Calculated properties

1. 2H-SnS₂, Al_Sn center, -1.6% biaxial strain in the (0001) plane, 1/18 doping: r2SCAN+rVV10 substitution energy -0.36 eV
2. HfTaC₂ (P4/mmm), P_C center (next to 2 Hf and 4 Ta), 1 of 16 replaced: DFT (r2SCAN) substitution energy 1.52 eV
3. TaNbN₂ (P6̄), H_N center, 1 of 18 replaced: DFT (PBEsol) substitution energy 3.40 eV
4. Nb, Ti_Nb center, 1 of 32 replaced: PET-MAD-S 1.6 (machine-learned potential) substitution energy 0.02 eV
5. LiF, Na_Li center, 1 of 16 replaced: revPBE+D3(BJ) (remark: doubtful: it includes the strain energy of another functional's geometry) substitution energy 0.88 eV
6. GeS (R3m), Bi_Ge center, -3% biaxial strain in the (0001) plane, 1/16 doping: DFT (PBE) (remark: doubtful) substitution energy 0.49 eV
7. HfMoN₂ (P6̄m2), Mn_Mo center, 1 of 9 replaced: MACE-MPA-0 (machine-learned potential) substitution energy -0.66 eV
8. CaPd₅ (P6/mmm), Ti_Ca center, +1.6% biaxial strain in the (0001) plane, 1/6 doping: MACE-MPA-0 (machine-learned potential) substitution energy 1.56 eV
9. InAlSb₂ (R3m), Ge_Sb center (next to 3 Al and 1 In), 1 of 14 replaced: DFT-LDA (remark: doubtful: it includes the strain energy of another functional's geometry) substitution energy 0.74 eV
10. WMo3SeTe7 (P3m1), As substituting for Te (site 5 of 7), 1 in 28: DFT (PBE) (remark: doubtful: it includes the strain energy of another functional's geometry) substitution energy 0.55 eV
11. BeZnO₂ (P3m1), Li_Be center, 1 of 9 replaced: DFT (PBE) substitution energy 2.12 eV
12. spinel MgRh₂O₄, Sb_Mg center, 1 of 4 replaced: DFT (PBE) (remark: doubtful: it includes the strain energy of another functional's geometry) substitution energy 5.09 eV
13. Hf₃ZrNb₄N₈ (P6̄m2), B_N center (next to 3 Hf and 3 Nb), 1 of 16 replaced: MACE-MPA-0 (machine-learned potential) substitution energy 1.80 eV
14. Hf₂CN (P2/m), H_N center (site 1 of 2), 1 of 6 replaced: SCAN (remark: doubtful: it includes the strain energy of another functional's geometry) substitution energy 3.24 eV
15. TaMoS₂Se₂ (P3m1), Bi_Se center (next to 3 Mo), 1 of 8 replaced: optB88-vdW (remark: doubtful: it includes the strain energy of another functional's geometry) substitution energy 2.10 eV
16. SiGe (R3̄m), C_Ge center, 1 of 14 replaced: DFT (r2SCAN) substitution energy 1.52 eV
17. TiNbCo4 (F-43m), Al substituting for Co, 1 in 16: DFT (PBE) substitution energy -0.67 eV
18. Mg₃ZnO₄ (Pm3̄m), Ag_Zn center, 1 of 4 replaced: DFT (r2SCAN) (remark: doubtful: it includes the strain energy of another functional's geometry) substitution energy 3.95 eV
19. Hf₂Ta₃NbC₆ (P2/m), Pb_Ta center (site 1 of 2), 1 of 6 replaced: DFT (r2SCAN) substitution energy 7.52 eV
20. Mo₆InAs (Pm3̄), Hg_In center, 1 of 4 replaced: PET-OMAD-S (machine-learned potential) substitution energy 0.51 eV
21. Bi₂Sb₄Te₉ (P1), Br_Te center (site 3 of 9), 1 of 18 replaced: PET-OMAD-S+D3(BJ) (machine-learned potential) substitution energy -0.62 eV
22. W₂SeTe₃ (P3m1), I_Te center (site 3 of 3), 1 of 12 replaced: rev-vdW-DF2 (remark: doubtful) substitution energy 0.72 eV
23. 4H-SiC, B_C center (site 2 of 2), -1% biaxial strain in the (0001) plane, 1/16 doping: PW91 (remark: doubtful: it includes the strain energy of another functional's geometry) substitution energy 2.11 eV
24. Cu₃NbSe₄ (P4̄2m), Sb_Nb center, biaxially strained by -3% in the ordered crystal's own (001) plane, 1 out of 4: rev-vdW-DF2 (remark: doubtful: it includes the strain energy of another functional's geometry) substitution energy 4.39 eV